Calculated properties

amorphous InGaZnO4 of low density (5.24 g/cm³), O atom (bonded to 1 In, 1 Ga and 1 Zn; to 2 In, 1 Ga and 1 Zn without the defect; 2.93 Å from the defect) at an O vacancy holding one H (charge -1; as H on metal; the missing O was bonded to 2 In and 2 Zn; nearest metals In at 1.5 Å, In at 2.1 Å, Zn at 2.5 Å, Zn at 2.6 Å and Ga at 3.9 Å) | HSE06 on r2SCAN geometries (remark: such values missed their lab check; a learned potential made the glass; metals trap two of the electrons, and in HSE06 such forms are almost never as stable as charge +1) | ¹⁷O quadrupole coupling C_Q (eQV_zz/h) 3.66 MHz